According to DFT (r2SCAN), zinc chromium aluminum sulfide (ZnCrAlS₄) (Imma) has a calculated largest energy gap near the Fermi level of 1.519 eV and a calculated E_gap (HOMO-LUMO) of 1.519 eV.

At the DFT (r2SCAN) level, the (001) surface plane of cotunnite lead dichloride (14.9 Å thick film) shows an IP of 7.40 eV.

According to DFT (PBEsol), Pb₃Sn₂SeTe₄ (I4/mmm) has a Hill shear modulus of 26.67 GPa, a Hill-averaged Young's modulus of 67.13 GPa, a stiffness matrix element C11 of 80.40 GPa, a stiffness matrix element C12 of 51.70 GPa, a stiffness matrix element C13 of 5.92 GPa and a stiffness matrix element C33 of 129.0 GPa.

According to EV93, the (101) surface plane of gold gallium selenide (AuGaSe₂) (P4₂/m) (4.4 Å thick film) has an IP of 5.20 eV.

At the DFT (PBEsol) level, lanthanum tin oxide (La₄Sn₂O) (I4/mmm) shows an average DOS within approximately ±0.2 eV of the Fermi level of 1.134 states/eV per atom, a Hill shear modulus of 25.00 GPa, a Hill-averaged Young's modulus of 66.46 GPa, a stiffness matrix element C11 of 122.3 GPa, a stiffness matrix element C12 of 41.26 GPa and a stiffness matrix element C13 of 46.41 GPa.

At the DFT (r2SCAN) level, Ag at the Nb position in lithium niobite (P6₃/mmc) (1 of 8 replaced) shows a lattice constant a of 2.935 Å, a c-axis length of 10.41 Å, an average nearest-neighbor distance at the 6-coordinate dopant site of 2.285 Å and an atomic volume change ΔΩ/Ω_0 of 1.930 %.

According to DFT (r2SCAN), ilmenite-type zinc metagermanate (R3̄) has a lattice constant a of 4.966 Å and a c-axis length of 13.85 Å. Measurements on it find a = 4.957, c = 13.86 Å (ilmenite type, high-pressure phase).

According to vdW-DF-cx, a free-standing 2D crystal of Pt₃TeS₄Se (R3) (layer count 1) (remark: doubtful) has an IP of 5.56 eV.